ZrTi2V6 (space group C2/m) | DFT-PBEsol | volume 14.6 A^3/atom
Ta3Cr5 (space group Cmmm), -1.5% uniaxial strain along [010] | DFT-r2SCAN | lattice constant a 6.064 angstrom | lattice parameter b 8.469 angstrom | lattice parameter c 4.291 angstrom | ρ 12.10 g cm⁻³ | average nearest-neighbor distance 2.583 angstrom | smallest first-neighbour distance of chromium 2.563 angstrom